{"formula": "ZnEt2 adsorbed on bare C54-TiSi2(001)", "case": "coverage 0.64 per nm², intact", "xc": "r2SCAN+rVV10", "remark": "the thin slab distorts; the surface is metastable, as it has a lower form", "shortest bond from adsorbate Zn to surface Ti [Å]": 2.76, "shortest bond from adsorbate C to surface Ti [Å]": 2.57, "shortest bond from adsorbate Zn to surface Si [Å]": 2.42, "shortest bond from adsorbate H to surface Ti [Å]": 2.10, "largest change in Zn-C bond length on adsorption [Å]": 0.109, "largest change in C-H bond length on adsorption [Å]": 0.022}